First-principles data

barium gallate (BaGa2O4) [I41/a, #88]
functional: HISS+SOC
Debye temperature from elastic wave velocities: 298.3 K

AlGaB2P4 [Amm2, #38]
functional: MACE-MPA-0+D3(BJ) (machine-learned potential)
Debye temperature from elastic wave velocities: 504.5 K

TiRhAg [C2/c]
functional: hybrid DFT (HSE06)
Debye temperature from elastic wave velocities: 272.8 K

In2CdSiO6 [R-3, #148]
functional: DFT (PBEsol)
Debye temperature from elastic wave velocities: 480.2 K

SnSi2Ge3 [Cm]
functional: GFN1-xTB (tight binding)
Debye temperature from elastic wave velocities: 318.6 K

ScSbO4 [C2/m, #12]
functional: DFT (PBEsol)
Debye temperature from elastic wave velocities: 463.4 K

Ru3Ni2 [Cmmm]
functional: DFT (r2SCAN)
Debye temperature from elastic wave velocities: 482.4 K

ScBa2O3F [P4/nmm, #129]
functional: hybrid DFT (HSE06)
Debye temperature from elastic wave velocities: 368.3 K

TaV2C2 [C2/c, #15]
functional: DFT (PBEsol)
Debye temperature from elastic wave velocities: 574.5 K

TlCu3S2 [P-3m1]
functional: DFT (PBEsol)
Debye temperature from elastic wave velocities: 168.9 K

ZrNb2Si6 [C222]
functional: DFT (PBEsol)
Debye temperature from elastic wave velocities: 659.9 K

ordered Ta0.25Nb0.75N [Cmm2, #35]
functional: DFT (PBEsol)
Debye temperature from elastic wave velocities: 723.3 K

AlNaSe2 [R-3m, #166]
functional: BEEF-vdW
Debye temperature from elastic wave velocities: 332.6 K

PbGe2Si3N8 [R-3m, #166]
functional: DFT (LDA)
Debye temperature from elastic wave velocities: 807.5 K

AuPdRhZr [Pmmm, #47]
functional: hybrid DFT (HSE06)
Debye temperature from elastic wave velocities: 351.1 K

CuYOSe [P4/nmm, #129]
functional: DFT (PBEsol)
Debye temperature from elastic wave velocities: 335.3 K

EuGe2-type CaSi2 [P-3m1]
functional: DFT (PBEsol)
Debye temperature from elastic wave velocities: 447.4 K

K3PSe3S [Cm, #8]
functional: DFT (PBEsol)
Debye temperature from elastic wave velocities: 138.0 K

Bi3Y4Sb [Cmmm, #65]
functional: hybrid DFT (HSE06)
Debye temperature from elastic wave velocities: 232.6 K

Ni2PdSn [P4/mmm]
functional: DFT (PBEsol)
Debye temperature from elastic wave velocities: 384.1 K

GaPdFeMn [F-43m, #216]
functional: DFT (PBEsol)
Debye temperature from elastic wave velocities: 402.1 K

cotunnite-type strontium dihydride [Pnma, #62]
functional: DFT (r2SCAN)
Debye temperature from elastic wave velocities: 379.1 K

scandium orthoniobate (ScNbO4) [P21/c, #14]
functional: SevenNet-0+D3(BJ) (machine-learned potential)
Debye temperature from elastic wave velocities: 594.8 K

Sn2Pb2SeSTe2 [P2/m, #10]
functional: PET-OMat-S (machine-learned potential)
Debye temperature from elastic wave velocities: 188.1 K